Simulation summary

* NiHfF6 (Fm-3m): HSE06 calculated minimum direct energy gap 6.66 eV, density 4.54 g/cm³, energy above the convex hull of competing phases -28 meV per atom
* CrVO4-type InPO4 (Cmcm): HSE06 calculated minimum direct energy gap 4.76 eV, calculated band gap with SOC 4.48 eV, density 4.73 g/cm³, energy above the convex hull of competing phases -50 meV per atom; vs experiment: band gap 3.8 eV, density 4.9 g/cm³ (orthorhombic, 298 K)